MS0 predicts that SnPbCd2SeTe3 (Pm, monoclinic) has a ΔH_mix relative to Pb2Cd2SeTe3 (Pm) and Sn2Cd2SeTe3 (Pm) of -1.512 meV atom⁻¹.